formula  symmetry  case  functional  remark  result
Fe3PdN  Pm-3m, No. 221  -  DFT-LDA  -  magnetic moment 1.45 μ_B/atom
LiMnVO5  Pmn21, No. 31  -  PBE+U  -  highest spin moment of any atom 3.000 Bohr magnetons
LiAgCl2  R3m, No. 160  -  optB88-vdW  -  elastic stiffness constant C33 47.90 GPa; elastic stiffness constant C44 3.82 GPa; Poisson's ratio νH in the Hill approximation 0.424; speed of sound (longitudinal, polycrystalline) 3.055 km s⁻¹; S-wave velocity of the polycrystalline material 1.109 km s⁻¹; Debye temperature (elastic) 130.5 K
NiSnO2Cl2  -  freestanding sheet, uniaxial ε = -0.75% along the shortest lattice translation  DFT-LDA  doubtful  lateral strain ε_lat (in-plane) 0.111 %